Calculated properties

Formula & Space group & Method & Remark & Enthalpy of formation [eV/atom] \\
\hline
Hg$_8$SeTe$_7$ & Pmm2 & MACE-MPA-0 (machine-learned potential) & - & -0.19 \\
SrFeSb$_2$O$_6$ & R3 & DFT (PBEsol) & - & -1.63 \\
ZrVNi$_2$Si$_4$ & P4mm & hybrid DFT (HSE06) & doubtful: it includes the strain energy of another functional's geometry & -0.61 \\
W$_2$Nb$_2$CN & P3m1 & RPA@r²SCAN & - & -0.33 \\
CoIr$_5$Si$_3$ & I-4m2 & PET-OMat-S (machine-learned potential) & - & -0.42 \\
GeSi$_4$C$_4$Sn & Cm & DFT-LDA & doubtful: it includes the strain energy of another functional's geometry & 0.22 \\
TiNbCo2Cu & P42/mnm & DFT (r2SCAN) & - & -0.06 \\
BaCuSn3 & I4mm & MS1 & doubtful: it includes the strain energy of another functional's geometry & -0.47 \\
PdNi2Al & P4/mmm & PET-OMat-S (machine-learned potential) & - & -0.47 \\
Ni$_7$Si & Fm-3m & TM & doubtful: it includes the strain energy of another functional's geometry & -0.25 \\
Mn$_4$FePtNi$_4$ & P4mm & hybrid DFT (HSE06) & - & -0.36 \\
calcium indium sulfide & R3m & DFT-LDA & - & -1.01 \\
YPd$_5$Te & P4/mmm & BEEF-vdW & - & -0.62 \\
Cs5HF4 & C2/m & PET-MAD-S 1.6 (machine-learned potential) & - & -2.35 \\
CuAg$_2$VS$_3$Se & Cm & hybrid DFT (HSE06) & - & -0.56 \\
Al$_4$PAsBiSb & Pm & vdW-DF3-opt2 & doubtful: it includes the strain energy of another functional's geometry & -0.25 \\
CaPt2ZnSi & P4/nmm & AM05 & - & -0.85 \\
AsSbSTe$_2$ & Cm & hybrid DFT (HSE06) & doubtful: it includes the strain energy of another functional's geometry & 0.13 \\
Sr$_3$NiSb$_2$O$_9$ & P-3m1 & optB88-vdW & doubtful: it includes the strain energy of another functional's geometry & -2.17 \\
Al$_4$NPAs$_2$ & P3m1 & DFT (PBEsol) & - & -0.45 \\
Ti2CoNiSi2 & R3m & DFT (r2SCAN) & - & -0.37 \\
SrCaPb2Se4 & Imma & DFT (PBEsol) & - & -1.27 \\
Ga$_3$AlPAs$_3$ & Pmm2 & vdW-DF2 & doubtful: it includes the strain energy of another functional's geometry & -0.38 \\
As$_3$Cl$_{14}$Br & I4/m & hybrid DFT (HSE06) & - & -0.45 \\
Cu2BiAlSe4 & I-42m & SevenNet-0 (machine-learned potential) & - & -0.42 \\
UCr$_2$ & Fd-3m & DFT (PBEsol) & - & 0.24 \\
C17H10N5O8Se4 & P-1 & optB88-vdW & doubtful: it includes the strain energy of another functional's geometry & -0.12 \\
Lu2AlSi2 & Immm & AM05 & doubtful: it includes the strain energy of another functional's geometry & -0.77 \\
Ca2CdO2I2 & C2/m & DFT-LDA & - & -2.30 \\
Hf2V2SiGe & Cmcm & MACE-MPA-0 (machine-learned potential) & - & -0.65 \\
V$_3$Fe$_2$ & C2/m & hybrid DFT (HSE06) & - & 0.36 \\
AgAuSrO2 & C2/c & DFT-LDA & - & -1.42 \\